Calculated properties

| Crystal | Space group | Functional | Real relative permittivity (n² − k²) at 633 nm | Absorptive part ε$_2$ of the complex permittivity for 633 nm light |
|---|---|---|---|---|
| monoclinic La$_2$PdAu$_2$ | C2/m | DFT-r2SCAN | -4.7 | 12 |
| Ni3Ir | I4/mmm | DFT-r2SCAN | -15 | 30 |
| monoclinic PtRhS$_4$ | C2/m | r2SCAN+rVV10 | 10 | 12 |
| trigonal NiPd$_2$Sb$_6$ | P$\bar{3}$1m | DFT-r2SCAN | -10 | 26 |
| tetragonal CaLa$_2$Sb$_2$ | P4/mbm | r2SCAN+rVV10 | 8.6 | 10 |
| orthorhombic LaNi$_2$Al | Pmma | DFT-r2SCAN | -2.9 | 16 |
| tetragonal Pd$_2$Zn$_2$In | P4/mbm | DFT-r2SCAN | -10 | 19 |
| orthorhombic BaRh$_5$As$_3$ | Cmcm | DFT-r2SCAN | 0.03 | 24 |
| tetragonal TiIrGa$_5$ | P4/mmm | DFT-r2SCAN | 5.5 | 19 |
| Ca3Ag8Zn | R3m | DFT-r2SCAN | -13 | 6.8 |
| tetragonal BaCaBi | I4/mmm | r2SCAN+rVV10 | 11 | 6.8 |
| hexagonal Ta$_4$AlSiC$_2$ | P$\bar{6}$m2 | DFT-r2SCAN | -3.5 | 26 |
| tetragonal CaNi$_4$P$_2$ | P4$_2$/mnm | DFT-r2SCAN | -4.2 | 14 |
| orthorhombic YRh$_6$Ga$_5$ | Cmmm | DFT-r2SCAN | 5.6 | 17 |
| monoclinic ordered PdGa$_{0.5}$Al$_{0.5}$ | P2$_1$ | DFT-r2SCAN | 2.1 | 20 |
| hexagonal YbCu$_2$ | P6$_3$/mmc | DFT-r2SCAN | -9.9 | 13 |
| hexagonal TiWNi$_6$ | P$\bar{6}$m2 | DFT-r2SCAN | 7.0 | 45 |
| hexagonal TiTe$_2$ | P6$_3$mc | r2SCAN+rVV10 | 5.8 | 6.4 |
| tetragonal YPd$_5$As | P4/mmm | DFT-r2SCAN | -1.1 | 30 |
| monoclinic NiPdSe$_3$ | P2$_1$/m | DFT-r2SCAN | 1.7 | 19 |
| orthorhombic Ca$_3$Mg$_2$In | Cmmm | DFT-r2SCAN | -5.5 | 15 |
| orthorhombic RhNbO$_4$ | Cmmm | DFT-r2SCAN | 10 | 2.8 |
| HfPd4In3 | I4/mmm | DFT-r2SCAN | -5.2 | 19 |
| BiSbAs | C2/m | r2SCAN+rVV10 | 1.5 | 34 |